Simulation summary

triclinic C2INO (P-1, No. 2), on the lattice of C2BrNO by DD-RSH-CAM → theoretical bandgap 4.99 eV
tetragonal LaAuOSe (P4/nmm, No. 129) by vdW-DF-C09 → me* 0.18 m₀
Ti3IrRh2 (P4/mmm) by vdW-DF-cx → theoretical bandgap 0.00 eV
orthorhombic Mn2Co3In (Cmmm, No. 65) by PET-OMat-S (machine-learned potential) (remark: without LO-TO splitting) → highest optical phonon frequency at Γ 300 cm-1
LaAgCdSb2 (P3m1), at 1 GPa by DFT-HSE06 → volume change -1.739 %
CsEuS2 (P63/mmc) by DFT-PBEsol → heat of formation -1.66 eV/atom
tetragonal BaAg2Ge2 (I4/mmm, No. 139) by rev-vdW-DF2 → softest optical mode frequency at q = 0 (negative if unstable) 44.34 cm-1
orthorhombic Mg4SnS5 (Immm, No. 71) by DFT-r2SCAN → me* 0.38 m₀